Simulation summary

compound & symmetry & case & theory & remark & most stable charge state at the dislocation core with the Fermi level at mid-gap [e] & most stable charge state in the bulk with the Fermi level at mid-gap [e] & ε(0/-1) − E$_{VBM}$,bulk at the core [eV] & Fermi level above the bulk VBM at which the defect in the bulk changes between charge states 0 and -1 [eV] \\
\hline
SiC & F$\bar{4}$3m & substitutional Sc on the Si site at the C-core 30° Shockley partial, Burgers vector 1/6⟨112⟩, line along ⟨110⟩, glide plane (111), core structure: glide set, with its core atoms paired along the line, one defect per 12.3 Å of line & HSE06 on r²SCAN geometries & not checked against measurements & -1 & -1 & 1.10 & 0.57 \\